DFT results

r2SCAN+rVV10 and r2SCAN predicts that In2Se2Te (I41md) has an electron Fröhlich parameter α_e of 0.650, a polaronic binding energy of a conduction electron of 13 meV, a m*_pol (electron) of 0.21 m_0, a dimensionless Fröhlich hole–phonon coupling constant of 1.53, a hole-polaron binding energy E_b of 30 meV and a polaronic hole mass of 1.9 m_0.
r2SCAN meta-GGA gives barium bismuth vanadium oxide (Ba2BiVO6) (Cmc21) an electron Fröhlich parameter α_e of 4.28, a polaronic binding energy of a conduction electron of 190 meV, a m*_pol (electron) of 4.0 m_0, a dimensionless Fröhlich hole–phonon coupling constant of 9.91 and an average ħω_LO of 43 meV.
r2SCAN meta-GGA predicts that BaGe2O7Zr (C2) has an electron Fröhlich parameter α_e of 2.48, a polaronic binding energy of a conduction electron of 144 meV, a m*_pol (electron) of 0.83 m_0 and an average ħω_LO of 56 meV.
r2SCAN+rVV10 and r2SCAN predicts that Cd2SeTe3Zn2 (C2) has an electron Fröhlich parameter α_e of 0.297, a polaronic binding energy of a conduction electron of 7.0 meV, a m*_pol (electron) of 0.11 m_0, a dimensionless Fröhlich hole–phonon coupling constant of 0.592, a hole-polaron binding energy E_b of 14 meV and an average ħω_LO of 24 meV.